formula	case	theory	remark	result
lithium–strontium neutral-atom pair in isolation	lowest electronic state found, head-on collision, vs. center-of-mass energy	scalar-relativistic Hartree-Fock	not checked against measurements	closest-approach distance at 1 eV 2.533 angstrom; closest-approach distance at 3 eV 1.948 angstrom; closest-approach distance at 10 eV 1.414 angstrom; closest-approach distance at 30 eV 1.071 angstrom; closest-approach distance at 100 eV 0.734 angstrom; closest-approach distance at 300 eV 0.501 angstrom
an isolated pair of neutral Y and Pd atoms	lowest electronic state found, head-on collision, by centre-of-mass energy	scalar-relativistic CCSD(T)	not checked against measurements	closest-approach distance at 1 eV 1.781 angstrom; closest-approach distance at 3 eV 1.711 angstrom; closest-approach distance at 10 eV 1.567 angstrom; closest-approach distance at 30 eV 1.376 angstrom; closest-approach distance at 100 eV 1.132 angstrom; closest-approach distance at 300 eV 0.911 angstrom
sodium–potassium neutral-atom pair in isolation	lowest electronic state found, head-on collision, vs. center-of-mass energy	scalar-relativistic PBE0	not checked against measurements	closest-approach distance at 1 eV 2.178 angstrom; closest-approach distance at 3 eV 1.848 angstrom; closest-approach distance at 10 eV 1.501 angstrom; closest-approach distance at 30 eV 1.204 angstrom; closest-approach distance at 100 eV 0.855 angstrom; closest-approach distance at 300 eV 0.608 angstrom
carbon–barium neutral-atom pair in isolation	lowest electronic state found, head-on collision, vs. center-of-mass energy	scalar-relativistic LDA	not checked against measurements	closest-approach distance at 1000 eV 0.4386 angstrom; closest-approach distance at 3000 eV 0.279 angstrom